Simulation summary

| Crystal | Symmetry | Method | Remark | Result |
|---|---|---|---|---|
| TaRhSi | Pnma | HSE06 with spin–orbit coupling | - | undoped conductivity over relaxation time (300 K) 60 ×10¹⁸ per Ω m s; undoped conductivity over relaxation time (600 K) 62 ×10¹⁸ per Ω m s; undoped conductivity over relaxation time (900 K) 64 ×10¹⁸ per Ω m s |
| Ag2SnGeS4 | Pmn21 | r2SCAN with spin–orbit coupling | - | undoped conductivity over relaxation time (900 K) 0.00042 ×10¹⁸ per Ω m s |
| Zr3Pt4Sb4 | I-42m | r2SCAN with spin–orbit coupling | The undoped crystal's own electrons and holes change the coefficient by 10 μV/K or more up to 10¹⁸ per cm³ at 900 K, and the second set's often at heavier doping and lower temperature too. Those values hang on the gap, and on giving electrons and holes the same relaxation time. HSE06 gives these bands a gap of 1.31 eV | undoped conductivity over relaxation time (a, 600 K) 0.00014 ×10¹⁸ per Ω m s; undoped conductivity over relaxation time (a, 900 K) 0.011 ×10¹⁸ per Ω m s; undoped conductivity over relaxation time (c, 600 K) 0.00014 ×10¹⁸ per Ω m s; undoped conductivity over relaxation time (c, 900 K) 0.010 ×10¹⁸ per Ω m s |
| Cu2CdSnTe4 | I-42m | HSE06 with spin–orbit coupling | - | undoped conductivity over relaxation time (300 K) 7.1e-05 ×10¹⁸ per Ω m s; undoped conductivity over relaxation time (600 K) 0.030 ×10¹⁸ per Ω m s; undoped conductivity over relaxation time (900 K) 0.29 ×10¹⁸ per Ω m s |
| YAgMgTe3 | P21/m | HSE06 with spin–orbit coupling | - | undoped conductivity over relaxation time (600 K) 0.00078 ×10¹⁸ per Ω m s; undoped conductivity over relaxation time (900 K) 0.026 ×10¹⁸ per Ω m s |
| Ge8Se7S | P-1 | r2SCAN with spin–orbit coupling | The undoped crystal's own electrons and holes change the coefficient by 10 μV/K or more up to 10¹⁸ per cm³ at 900 K, and the second set's often at heavier doping and lower temperature too. Those values hang on the gap, and on giving electrons and holes the same relaxation time. r2SCAN usually makes a gap too narrow. HSE06 gives these bands a gap of 1.39 eV | undoped conductivity over relaxation time (best conducting, 600 K) 0.00054 ×10¹⁸ per Ω m s; undoped conductivity over relaxation time (best conducting, 900 K) 0.030 ×10¹⁸ per Ω m s; undoped conductivity over relaxation time (second, 600 K) 0.00017 ×10¹⁸ per Ω m s; undoped conductivity over relaxation time (second, 900 K) 0.013 ×10¹⁸ per Ω m s; undoped conductivity over relaxation time (third, 600 K) 0.00012 ×10¹⁸ per Ω m s; undoped conductivity over relaxation time (third, 900 K) 0.0088 ×10¹⁸ per Ω m s |
| Hg2BeTe3 | Cmc21 | r2SCAN with spin–orbit coupling | The undoped crystal's own electrons and holes change the coefficient by 10 μV/K or more up to 10¹⁸ per cm³ at 900 K, and the second set's often at heavier doping and lower temperature too. Those values hang on the gap, and on giving electrons and holes the same relaxation time. r2SCAN usually makes a gap too narrow. HSE06 gives these bands a gap of 0.93 eV | undoped conductivity over relaxation time (300 K) 7.8e-06 ×10¹⁸ per Ω m s; undoped conductivity over relaxation time (600 K) 0.0070 ×10¹⁸ per Ω m s; undoped conductivity over relaxation time (900 K) 0.086 ×10¹⁸ per Ω m s |
| Bi4Se5S | C2/m | HSE06 with spin–orbit coupling | - | undoped conductivity over relaxation time (third, 300 K) 0.21 ×10¹⁸ per Ω m s; undoped conductivity over relaxation time (third, 600 K) 0.80 ×10¹⁸ per Ω m s; undoped conductivity over relaxation time (third, 900 K) 1.6 ×10¹⁸ per Ω m s |
| Hg2CdS3 | Cc | HSE06 with spin–orbit coupling | - | undoped conductivity over relaxation time (best conducting, 600 K) 0.00061 ×10¹⁸ per Ω m s; undoped conductivity over relaxation time (best conducting, 900 K) 0.023 ×10¹⁸ per Ω m s; undoped conductivity over relaxation time (second, 600 K) 0.00060 ×10¹⁸ per Ω m s; undoped conductivity over relaxation time (second, 900 K) 0.022 ×10¹⁸ per Ω m s; undoped conductivity over relaxation time (third, 600 K) 0.00060 ×10¹⁸ per Ω m s; undoped conductivity over relaxation time (third, 900 K) 0.022 ×10¹⁸ per Ω m s |
| BaMgSnSb2 | Cmc21 | r2SCAN with spin–orbit coupling | The undoped crystal's own electrons and holes change the coefficient by 10 μV/K or more up to 10²¹ per cm³ at 300 K, up to 10²¹ at 600 K and up to 10²¹ at 900 K, and the second set's often at heavier doping and lower temperature too. Those values, of which some even have their sign reversed, hang on the overlap, and on giving electrons and holes the same relaxation time. r2SCAN can close a real gap. HSE06 gives these bands no gap | undoped conductivity over relaxation time (c, 300 K) 37 ×10¹⁸ per Ω m s; undoped conductivity over relaxation time (c, 600 K) 38 ×10¹⁸ per Ω m s; undoped conductivity over relaxation time (c, 900 K) 39 ×10¹⁸ per Ω m s |
| Ba2TeSe3 | Immm | r2SCAN with spin–orbit coupling | The undoped crystal's own electrons and holes change the coefficient by 10 μV/K or more up to 10²¹ per cm³ at 300 K, up to 10²¹ at 600 K and up to 10²¹ at 900 K, and the second set's often at heavier doping and lower temperature too. Those values, of which some even have their sign reversed, hang on the overlap, and on giving electrons and holes the same relaxation time. r2SCAN can close a real gap. HSE06 gives these bands no gap | undoped conductivity over relaxation time (a, 300 K) 56 ×10¹⁸ per Ω m s; undoped conductivity over relaxation time (a, 600 K) 55 ×10¹⁸ per Ω m s; undoped conductivity over relaxation time (a, 900 K) 54 ×10¹⁸ per Ω m s; undoped conductivity over relaxation time (b, 300 K) 720 ×10¹⁸ per Ω m s; undoped conductivity over relaxation time (b, 600 K) 740 ×10¹⁸ per Ω m s; undoped conductivity over relaxation time (b, 900 K) 740 ×10¹⁸ per Ω m s |
| pavonite (AgBi3S5) | - | r2SCAN with spin–orbit coupling | The undoped crystal's own electrons and holes change the coefficient by 10 μV/K or more up to 10¹⁹ per cm³ at 600 K and up to 10²⁰ at 900 K, and the second set's often at heavier doping and lower temperature too. Those values, of which some even have their sign reversed, hang on the gap, and on giving electrons and holes the same relaxation time. r2SCAN usually makes a gap too narrow. HSE06 gives these bands a gap of 0.64 eV | undoped conductivity over relaxation time (best conducting, 300 K) 0.0043 ×10¹⁸ per Ω m s; undoped conductivity over relaxation time (best conducting, 600 K) 0.34 ×10¹⁸ per Ω m s; undoped conductivity over relaxation time (best conducting, 900 K) 1.9 ×10¹⁸ per Ω m s; undoped conductivity over relaxation time (second, 300 K) 0.0019 ×10¹⁸ per Ω m s; undoped conductivity over relaxation time (second, 600 K) 0.15 ×10¹⁸ per Ω m s; undoped conductivity over relaxation time (second, 900 K) 0.91 ×10¹⁸ per Ω m s |